DFT results

crystal	symmetry	system	functional	remark	result
cubic yttrium oxide	No. 206	vacancy-calcium pair (V$_\text{Y}$–Ca$_\text{Y}$)	HSE06	Ca_Y–v_Y(-4) may not be converged	binding energy (positive if they attract) (Fermi level at mid-gap) -0.94 eV; binding energy (positive if they attract) (Fermi level at the conduction band's bottom) -0.94 eV
CrSn$_2$	No. 70	(011) surface plane, outermost layer Sn, subsurface Cr	r2SCAN	-	outer atoms move out from slab middle (Sn) -0.09 Å
InSbS$_4$	No. 74	(101) surface plane, outermost layer half a plane of Sb, subsurface 3 S, from the bulk band edges	HSE06	-	electron affinity 5.4 eV
Y$_{0.125}$Gd$_{0.875}$VO$_4$	No. 141	randomly mixed alloy	HSE06	-	computed band gap 4.5 eV
V$_3$GeN	No. 63	(130) surface plane, outermost layer Ge, subsurface 3 V	r2SCAN	-	tensile surface stress averaged over directions 3.0 N/m
MgZnSe2	Pmn21	Se on Zn's site	r²SCAN+rVV10 with HSE06 band edges	-	emission width at 300 K (hole capture at charge -1) 0.53 eV
Sc$_{0.75}$Lu$_{0.25}$VO$_4$	No. 141	randomly mixed alloy	HSE06	-	computed band gap 4.2 eV
Yb2MgS4	Fd-3m	(110) surface, ending in half a plane of YbS2 over YbMgS2	r2SCAN	-	outer atoms move out from slab middle (S) 0.03 Å; outer atoms move out from slab middle (Yb) -0.18 Å
Ba$_3$FeSbO$_7$	No. 107	Fe/Sb site exchange, charge: 0	r²SCAN+U	-	energy to exchange two nearby atoms -0.88 eV
diamond cubic silicon	-	fluorine-vacancy pair (F$_\text{i}$–V$_\text{Si}$)	r2SCAN	-	transition level above valence band (+1/0) 0.20 eV; transition level above valence band (0/-1) 0.68 eV
KAlAs$_2$O$_7$	No. 2	(1-10) surface plane, outermost layer 2 O, subsurface 2 O and Al	r2SCAN	-	filled surface states above valence top 0.42 eV; tensile surface stress averaged over directions 0.8 N/m
ZrTiN$_2$	No. 123	(110) surface plane, outermost layer ZrTiN$_2$, subsurface ZrTiN$_2$	r2SCAN	-	work function 2.2 eV